First-principles data

With r2SCAN+rVV10, we obtain for one W adatom on strained Cu(111) (ε$_{xx}$ = ε$_{yy}$ = +3%) a nearest-neighbor Cu distance at the lowest-energy site of 2.49 Å, a vertical adatom height in the most favourable adsorption site, referenced to the clean surface's outermost atom of 1.92 Å, a Bader charge at the most stable site of 0.25 e and a size of the adatom's Hirshfeld spin moment at its lowest-energy binding site of 3.73 μB.